Computed values

When YAuAl in P-62m is calculated with r²SCAN, the net magnetization is 0.00 μ_B/atom.

We ran GGA-PBE on Li2TiO3 in C2/c and found that its formation energy from the elements is -2.65 eV/atom. When Li2TiO3 (A) is measured, the formation enthalpy is -1670.7 kJ/mol (298 K).

When CO2-V is calculated with HSE, the calculated minimum direct band gap is 10.42 eV, the crystallographic density Dx is 3.23 g/cc and the decomposition energy ΔEd (compound minus competing phases) is 401 meV per atom. In experiments on CO2 (solid, Pa-3), the density is 1.6 g/cm³ (solid CO2, low temperature).

When Mn3Ni5Be8 in I4/mmm is calculated with r2SCAN+rVV10, the largest atom-resolved magnetic moment is 2.94 μB, the μ_0M_s is 0.59 T, the magnitude of the spin polarisation P at the Fermi energy is 38 % and the E(lowest non-FM order) − E(FM) is 9 meV per magnetic atom.

We ran PBEsol+DMFT at 600 K, paramagnetic on Ca2MnO3 in P-3m1 (double counting: following, kelvin: 600) and found that its paramagnetic DFT+DMFT gap is 3.9 eV, its largest screened local moment along one axis from paramagnetic DMFT is 4.9 μB and its largest equal-time local moment along one axis in DMFT is 4.87 μB.

We ran PBEsol+U on Ca2NiSbO6 in P-1 (remark: without LO-TO splitting) and found that its highest optical phonon frequency at Γ is 654 cm⁻¹.

When RuPd2Be2 in I4/mmm is calculated with r²SCAN, the bulk modulus B is 194 GPa.

We ran r²SCAN on Cr2NbSbO8 in Imm2 and found that its largest atom-resolved magnetic moment is 2.41 μB, its μ_0M_s is 0.00 T and its E(lowest non-FM order) − E(FM) is -10 meV per magnetic atom.